First-principles data

Calculations on the initial uptake of bis(tert-butylimido)bis(dimethylamido)molybdenum after the inhibitor aniline (100 Pa; a layer with a one-molecule gap in each cell wherever it stays) on bare TiN(100) versus amorphous Al2O3 with 7.2 OH per nm² (precursor at 10 Pa) with transition-state theory on rev-vdW-DF2//r2SCAN+rVV10 (no better than guessing on published processes) (remark: this method missed its lab check on sticking probabilities; first steps on ideal surfaces, not a film's selectivity; one patch of a glass that a learned potential made; the limits are for a further step that takes 1 s or no time; the slab has a lower form; this approach missed its lab check on selectivity; uptake on TiN(100) is rough) yield a lower-bound estimate of the decadic logarithm of the uptake-rate ratio of TiN(100) to Al₂O₃ at 250 °C of -23.6, a lower-bound estimate of the decadic logarithm of the uptake-rate ratio of TiN(100) to Al₂O₃ at 350 °C of -19.3, an upper limit of the base-10 logarithm of the uptake rate on TiN(100) relative to Al₂O₃ at 250 °C of -22.3 and an upper limit of the base-10 logarithm of the uptake rate on TiN(100) relative to Al₂O₃ at 350 °C of -18.3.